CeYCu4In2 (P4/mmm) was studied in GGA-PBEsol, where its energy of formation equals -0.28 eV per atom.
Ti$_{2}$IrPtCu$_{2}$Al$_{2}$ (P$\bar{4}$m2, #115) was studied in RPA@r²SCAN, where its energy of formation equals -0.71 eV per atom.